Simulation summary

Formula; Space group; Method; Remark; Result
YScS3; R3c; BLYP; -; hole mass (harmonic mean over directions) 0.609 m_e
CsAgCdTe2; I-4m2; r2SCAN; -; hole mass (harmonic mean over directions) 0.483 m_e
ScGeIO6; P312; WC; doubtful: it relaxed to a cell whose proportions differ from the given one's by over 8%; hole mass (harmonic mean over directions) 1.067 m_e
Ge5SSe3Te; R3m; v2-sregTM; doubtful: the gap is so narrow that the bands may be inverted; hole mass (harmonic mean over directions) 0.399 m_e
K4Ta3NbO12; Im-3m; r2SCAN; doubtful; hole mass (harmonic mean over directions) 1.476 m_e
ScInSe3; P21/m; r2SCAN; -; "hole mass (harmonic mean over directions) 0.463 m_e; shear modulus (Hill average) 13.17 GPa; Young's modulus (Hill average) 34.33 GPa; Poisson's ratio (Hill average) 0.303; longitudinal speed of sound in a polycrystal 3.149 km/s"
Bi2OTe2; C2/m; r2SCAN+D3(BJ); doubtful; hole mass (harmonic mean over directions) 0.461 m_e
AlAgP2Se5S; P1; rVV10; doubtful; hole mass (harmonic mean over directions) 0.604 m_e